{"formula": "Al(001) on KCl(001) (rock salt structure)", "xc": "r²SCAN+rVV10", "remark": "this method failed a lab check: a work of adhesion's change between two substrates", "ideal work of separation [J/m2]": 0.24, "work of adhesion W_ad (at most 2γ_metal) [J/m2]": 0.24, "equilibrium wetting angle θ_eq [deg]": 143}
{"formula": "cubic CuI(110) with a tetragonal CuInSe2(110) overlayer", "xc": "r²SCAN+rVV10 with HSE06 band edges", "remark": "not checked against measurements", "valence-band edge of the film above that of the substrate [eV]": 0.05, "conduction-band edge of the film above that of the substrate [eV]": -1.76}